r2SCAN+D3(BJ) predicts that beryllium telluride [P-3m1] has a density of 4.839 g/cm³, a mean distance to the nearest neighbour of 2.450 Å, a lattice constant a of 3.943 Å, a lattice constant c of 6.964 Å and a mean distance from the Te site to its 4 nearest neighbours of 2.466 Å. When BeTe (F-43m) is measured, the density is 5.09 g/cm³.